Simulation summary

Calculations on the complex formed by substitutional Nb on the Hf site and substitutional Ca on the Hf site in monoclinic HfO$_{2}$ with r2SCAN yield a complex binding energy ($\mathrm{Ca_{Hf}}$′′ + $\mathrm{Nb_{Hf}}^{•}$ → ($\mathrm{Ca_{Hf}}$-$\mathrm{Nb_{Hf}}$)′, isolated defects minus complex) of 0.63 eV, a complex binding energy ($\mathrm{Ca_{Hf}}$′′ + $\mathrm{Nb_{Hf}}^{×}$ → ($\mathrm{Ca_{Hf}}$-$\mathrm{Nb_{Hf}}$)′′, isolated defects minus complex) of 0.15 eV and a complex binding energy ($\mathrm{Ca_{Hf}}$′′ + $\mathrm{Nb_{Hf}}$′ → ($\mathrm{Ca_{Hf}}$-$\mathrm{Nb_{Hf}}$)′′′, isolated defects minus complex) of -0.35 eV.